r2SCAN+rVV10 run on polar o-phase (Pca21) ZrO2 (011) film with 8 layers of metal ions and vacuum on both sides, bulk P along [001], HCl surface density of 1 per 38 Å² on each of the two faces (remark: not checked against measurements; it may have no barrier to the lower form; only metastable) finished: ECoN in cation layer 7 (numbered from the positive face of the polarization) = 6.3, ECoN in cation layer 8 (numbered from the positive face of the polarization) = 5.8
HSE06 on r2SCAN+rVV10 geometries run on a free-standing (100) film of 8 cation layers cut from tetragonal (P42/nmc) HfO2, indexed on a 3.6 × 3.6 × 5.2 Å cell, with 1 × (3 O replaced by 2 N) on each face per 37 Å² cell (remark: not checked against measurements; it may have no barrier to the lower form; rough, as the bare film leaves this phase; only metastable) finished: substitution energy relative to the bare film per 3 O replaced with 2 N, with NH3 as reactant and H2O as product (negative if favourable) = 4.682 eV
rev-vdW-DF2 run on SiH4* + Cl* → SiH3* + HCl* on Rh(111) (6.0 Cl/nm² precoverage), periodic surface cell of 1.01 square nanometres (remark: this method missed its lab check on clean surfaces' barriers; a bond is so stretched that an adsorbate may be little more than its pieces; an adsorbed state may be short-lived) finished: reverse Ea relative to isolated adsorbed products = 0.73 eV
optB88-vdW//r2SCAN+rVV10 run on NH2/OH/NH-terminated amorphous Si2N2O (1.7, 3.4 and 3.4 groups/nm², respectively), reaction NH2* + BuSH → SBu* + NH3 (BuSH = butanethiol), 1.18 nm² periodic slab model (remark: r2SCAN+rVV10 missed its lab check on barriers; its edge-sharing tetrahedra may be unusually reactive; one patch of a glass that a learned potential made; the slab has a lower form) finished: ΔE‡ (from the adsorbed state) = 1.10 eV, saddle-point energy relative to the isolated reactants = 0.25 eV
HSE06 ΔSCF on r2SCAN+rVV10 geometries run on dehydrated a-SiO2 (strained, exposed Si sites, 1.4 free OH nm⁻²), O atom (in C5H7O2; bonded to C, and to Si of the surface; O-C 1.27 Å, O-surface Si 1.92 Å) of reacted acetylacetone (enol) (split into C5H7O2 (on Si) and H (on O)), at a coverage of 0.69/nm² (remark: not checked against measurements; one small patch, and a learned potential made the glass; the surface is metastable, as it has a lower form; other products may be lower) finished: O 1s BE shift (ref. C-bonded O in Hacac gas) = 1.27 eV
r²SCAN run on amorphous-phase Ga2O3, Ga atom (bonded to 4 O; to 5 O without the defect; 3.21 Å from the defect) at an O vacancy (charge 0; the missing O was bonded to 3 Ga; nearest metals Ga at 1.7 Å, Ga at 1.9 Å, Ga at 3.1 Å, Ga at 3.2 Å and Ga at 3.7 Å) (remark: not checked against measurements; a learned potential made the glass; includes a lasting rearrangement of the glass; with the core hole its sign may differ) finished: initial-state chemical shift of the Ga 1s binding energy from its mean in the defect-free film = 0.70 eV, ΔEB(Ga 1s, initial state) with respect to the same site in the defect-free cell = 0.18 eV
rev-vdW-DF2//r2SCAN+rVV10 run on Al(111) with a terrace F coverage of 0.9 nm⁻², etch step *AlF + *F → AlF2(g) (the Al is an adatom, and takes F from the terrace), in-plane supercell area: 1.10 nm2 (remark: not checked against measurements; the saddle may be that of another motion) finished: activation energy from the initial state = 0.04 eV, reverse reaction barrier with the products still adsorbed = 0.53 eV
PBE0-D3(BJ)//ωB97X-D3(BJ) run on gaseous Pt(CO)2, name: dicarbonylplatinum finished: ionization energy (adiabatic) = 9.01 eV
RPBE//rev-vdW-DF2 run on reaction H2* → 2 H* on Ni/Si-terminated NiSi(111) precovered with 2.6 Si per nm², periodic surface cell of 1.16 square nanometres finished: activation energy from the adsorbed reactant = 0.61 eV, reverse Ea relative to isolated adsorbed products = 1.21 eV, transition-state energy relative to the gas-phase reactant = 0.63 eV
rev-vdW-DF2 run on SiHOC(CF3)(CHC(CF3)(O)) adsorbate on Ru(0001) finished: smallest bond length between O of the adsorbate and Ru of the surface = 2.18 Å, smallest bond length between C of the adsorbate and Ru of the surface = 2.11 Å, smallest bond length between Si of the adsorbate and Ru of the surface = 2.33 Å, d_max(O-C) within the adsorbate = 1.40 Å, longest C–C bond in the adsorbed species = 1.53 Å, adsorbate O–Si bond length = 1.68 Å
HISS run on near-interface V_O, monoclinic HfO2(001) on amorphous SiO2, 2.0 Å into the amorphous SiO2 from interface 1, at a site bonded to 2 Si, Fermi level at the VBM of monoclinic HfO2, against O2 molecules (remark: one site in one model; not checked against measurements) finished: formation energy (q = +2) = -3.97 eV, formation energy (q = +1) = 0.98 eV
r2SCAN+rVV10 run on organosilicate glass (SiCOH) with CH3/Si = 1/3 (Si30C10O55H30 model), reaction Si-CH3 + HF → Si-F + CH4 of one molecule with one Si-CH3 bond, single representative site before gas exposure, Si-C length 1.84 Å, attacked Si coordination 3 O + 1 C, leaving C coordination 3 H + 1 Si, angles at C of 111, 111 and 111 deg to the bond (remark: the glass is a bond-switching model) finished: net atomic charge on the attacked Si (Bader) = 3.16 e, Bader charge on the leaving C atom = -0.71 e